When the (105) surface plane of Sc3GeSe2 (Immm, orthorhombic) is calculated with r²SCAN+rVV10, the surface energy is 0.92 J/m2. We ran r2SCAN meta-GGA on the (111) surface plane of Nd3Si6N11 (P4bm, tetragonal) and found that its surface energy is 1.87 J/m2. When the (010) surface of Mg3Au6In (P21/m) is calculated with r2SCAN meta-GGA, the surface energy is 0.80 J/m2. We ran r2SCAN meta-GGA on the (010) surface plane of Sn7Ge16WO48 (C2, monoclinic) and found that its surface energy is 0.90 J/m2. We ran r2SCAN meta-GGA on the (10-12) surface plane of Ir3CeB2 (P6/mmm, hexagonal) and found that its surface energy is 1.99 J/m2. When the (110) surface plane of Nb3Sb2Te5 (I-43m, cubic) is calculated with r²SCAN+rVV10 (remark: may be polar), the surface energy is 1.09 J/m2. When the (121) surface plane of MgAg2SiTe4 (I-4, tetragonal) is calculated with r²SCAN+rVV10 (remark: may be polar), the surface energy is 0.47 J/m2. We ran r2SCAN meta-GGA on the (110) surface plane of Ga2Mn (P4/mmm, tetragonal) and found that its surface energy is 1.25 J/m2. When the (10-12) surface plane of ZnPtBa (P63/mmc, hexagonal) is calculated with r2SCAN meta-GGA, the surface energy is 0.61 J/m2. We ran r²SCAN+rVV10 on the (001) surface plane of anti-Ruddlesden-Popper Ca4Sb2O and found that its surface energy is 0.57 J/m2. We ran r2SCAN meta-GGA on the (102) surface plane of FeB-type CuY and found that its surface energy is 1.20 J/m2. When the (01-18) surface plane of Al2CoFe4 (R3m, rhombohedral) is calculated with r2SCAN meta-GGA, the surface energy is 2.34 J/m2.